Simulation summary

Rb5CuSb2 [R-3m] was studied in DFT-HSE06, where its theoretical bandgap energy equals 1.23 eV.
SrYAgIn [I-4m2] was studied in DFT-PBEsol, where its volume equals 26.9 Å³/atom.
Within DFT (LDA), the CaTi2N3(010) surface [Immm] (4.1 Å film) is found to have an E_vac − EF of 2.45 eV.
Within HISS, Fe25Ir2 [Immm] (close pair) is found to have a near-Fermi-level density of states (DOS, window half-width ≈ 0.4 eV) of 0.394 states/eV per atom, a DOS spin polarization near EF of -57.15 % and a maximum local spin moment of 3.105 μB.
Within HSE12, lithium substituting for platinum in L12-ordered CoPt3 (1 in 24) is found to have a near-Fermi-level density of states (DOS, window half-width ≈ 0.4 eV) of 0.439 states/eV per atom, a DOS spin polarization near EF of -8.14 %, a net spin magnetization integrated over the cell of 24.62 μB and a maximum local spin moment of 2.521 μB.
Within DFT-HSE06, the Cr3Si4(110) surface [I4/mmm] (8.5 Å film) is found to have a near-Fermi-level density of states (DOS, window half-width ≈ 0.2 eV) of 0.244 states/eV per atom.
HfV3 [Fm-3m] was studied in DFT-PBEsol, where its near-Fermi-level density of states (DOS, window half-width ≈ 0.4 eV) equals 1.709 states/eV per atom, its Voigt–Reuss–Hill shear modulus equals 23.02 GPa, its VRH Young's modulus equals 65.93 GPa, its νH equals 0.432, its longitudinal sound speed in the polycrystalline material equals 4.556 km s⁻¹ and its polycrystalline shear wave velocity equals 1.577 km s⁻¹.
Within DFT-PBEsol, Pt2GaSi [P2_1/m] is found to have a lowest zone-center optical phonon frequency (negative if imaginary) of 64.42 cm^-1.
Ba2SiSe5 [Cm] was studied in DFT-r2SCAN, where its theoretical bandgap energy equals 1.28 eV.
Oxygen substituting for boron in Ru7B3 [P6_3mc] (1 in 12) was studied in DFT-HSE06 (remark: doubtful: it includes the strain energy of another functional's geometry), where its substitution energy E_sub equals 1.95 eV.
Within DFT-PBEsol, antimony substituting for tellurium (site 1 of 3) in Cd6STe5 [C222] (1 in 20) (remark: doubtful) is found to have a substitution energy E_sub of 1.60 eV.
Within DFT-r2SCAN, platinum substituting for nickel in a sheet of Sn2NiF6 (1 in 4) is found to have an ionization potential (IP) of 6.88 eV.
Sulfur substituting for arsenic (site 1 of 2) in Al3PAsSb [P3m1] (1 in 8) was studied in DFT-r2SCAN, where its lattice constant a equals 4.081 angstrom, its lattice parameter c equals 19.95 angstrom, its average bond length at the dopant site (4 nearest neighbors) equals 2.484 angstrom and its change in cell volume per atom equals -0.609 %.
Chlorine substituting for sulfur (site 5 of 5) in Pb2Sn2HgS5 [Cm] (1 in 15) was studied in DFT-r2SCAN, where its lattice constant a equals 7.424 angstrom, its unit cell dimension b equals 4.184 angstrom, its lattice parameter c equals 17.06 angstrom, its average bond length at the dopant site (6 nearest neighbors) equals 3.132 angstrom and its change in cell volume per atom equals 2.182 %.
Within DFT-PBEsol, tantalum monoboride [Cmcm] is found to have an E_f of -0.87 eV/atom.
V substituting for Cr in NbCrPt6 [P4/mmm] (1 in 4) was studied in DFT-r2SCAN, where its substitution energy E_sub equals -0.45 eV.
the HgC4N2H4Br2(100) surface [C2/m] (11.9 Å film) was studied in DFT-r2SCAN, where its E_vac − E_CBM equals 3.84 eV.
Mg2PdAu4Zn [P4/mmm] was studied in AM05, where its near-Fermi-level density of states (DOS, window half-width ≈ 0.4 eV) equals 0.297 states/eV per atom.
Within DFT-PBEsol, the Au3In4Sb2(010) surface [Immm] (7.0 Å film) (remark: doubtful: the cell's symmetry or starting geometry may have kept it from a lower structure) is found to have an E_vac − EF of 4.31 eV.
CuSiP2 [I-42d] was studied in DFT-r2SCAN, where its lattice constant a equals 5.258 angstrom, its lattice parameter c equals 10.26 angstrom, its D_calc equals 3.597 g/cc, its mean NN distance equals 2.256 angstrom and its mean Cu–neighbor distance (4 nearest neighbors) equals 2.254 angstrom.
Within DFT-r2SCAN, the Ti4AlGeN2(11-20) surface [P-6m2] (7.4 Å film) is found to have a surface energy of 2.17 J/m2.
Within vdW-DF3-opt2, Cu2C3S3 [P-1] (remark: doubtful: the average over energy may be far from the value at the Fermi level itself, and can even change the other way) is found to have a near-Fermi-level density of states (DOS, window half-width ≈ 0.4 eV) of 0.216 states/eV per atom.
Within WC, the (001) surface of AlSiP3 [Pnma] (6.1 Å film) (remark: doubtful: it includes the strain energy of another functional's geometry) is found to have a surface energy of 0.53 J/m2.
Within DFT-r2SCAN, a neutral zinc vacancy (site 4 of 6) in Mg3Zn8Ga [Cm] (36-atom cell) is found to have an average displacement of first-nearest-neighbor atoms away from the defect site of -0.134 angstrom and a greatest distance moved by any host atom of 0.286 angstrom.
Within DFT-PBEsol, the TaIr2Cu(100) surface [I4/mmm] (5.9 Å film) is found to have an E_vac − EF of 4.91 eV.
A neutral aluminum antisite on the iridium site in IrCoNi2Al4 [I4mm] (32-atom cell) was studied in DFT-r2SCAN, where its near-Fermi-level density of states (DOS, window half-width ≈ 0.4 eV) equals 0.459 states/eV per atom.
Cadmium substituting for copper (site 2 of 4) in Cu3In2GaSe6 [C2] (1 in 6) was studied in DFT-HSE06, where its theoretical largest energy gap near the Fermi level equals 0.648 eV and its theoretical gap between the highest occupied and lowest unoccupied levels equals 0.000 eV.
Within HISS, Ti3CoPd2 [P4/mmm] is found to have a near-Fermi-level density of states (DOS, window half-width ≈ 0.2 eV) of 0.347 states/eV per atom, a DOS spin polarization near EF of 52.94 % and a maximum local spin moment of 1.610 μB.
Sulfur substituting for oxygen (site 5 of 6) in MgZnSnO4 [Cm] (1 in 16) was studied in SevenNet-l3i5 (machine-learned potential), where its substitution energy E_sub equals 2.93 eV.
Aluminum substituting for germanium (site 5 of 7) in Ge7C5 [Cm] (1 in 21) was studied in r²SCAN+rVV10 (remark: doubtful: it includes the strain energy of another functional's geometry), where its substitution energy E_sub equals -0.86 eV.
Within DFT-HSE06, MgScPd5Pt [I2_12_12_1] is found to have a volume of 15.5 Å³/atom.
Within DFT-r2SCAN, the (110) surface of Sc4TiIn5 [P4/mmm] (8.8 Å film) (remark: doubtful) is found to have a near-Fermi-level density of states (DOS, window half-width ≈ 0.2 eV) of 0.667 states/eV per atom.